We ran r2SCAN with half a core hole on an O atom (neighbours Zn at 1.85 Å (which has 3 O), Ga at 1.88 Å (4 O), Zn at 2.00 Å (4 O), Zn at 2.09 Å (4 O)) in underdense amorphous InGaZnO₄ of density 5.24 g/cm³ (quenched configuration 5, free of defects, after an energy-lowering rearrangement, broadening width 1 eV, measured ZnO peak used as the energy calibration standard) (remark: such values missed their lab check; a learned potential made the glass) and found that its photon energy at which the O K-edge absorption cross section first reaches 0.25 Mb is 532.84 eV, its spectral centroid Ec of the oxygen K-edge absorption in the range 528 to 548 eV is 539.42 eV, its O K-edge XANES peak energy (peak 1 of 2) is 536.6 eV and its position of the 2nd of 2 oxygen K-edge absorption peaks is 546.9 eV.